Simulation summary

When θ-CuAl2 with Zr substituted on Cu sites at the (101)[010] symmetric tilt grain boundary (Cu substitutional site, 1.4 Å off the boundary plane, 1 solute/0.92 nm²) is calculated with DFT (r2SCAN) (remark: not checked against measurements; a lower structure of the clean boundary exists; a lower, rearranged form isn't counted; may depend strongly on the coverage), the segregation energy from a substitutional site in bulk CuAl2 (negative if bound) is -1.22 eV.

When Cu substitution for Al at the Al-terminated θ-CuAl2(001) ∥ N-terminated WC-type TaN(0001) CSL interface (antisite areal density 1/1.08 nm⁻², 3:15 coincidence-site supercell, twisted by 15°, with 0.1% and -3.7% strain on TaN) is calculated with DFT (r2SCAN) (remark: not checked against measurements; an idealized interface, with no sites tried inside the TaN), the segregation energy from a substitutional site in bulk CuAl2 (negative if bound) (most stable site) is -0.67 eV.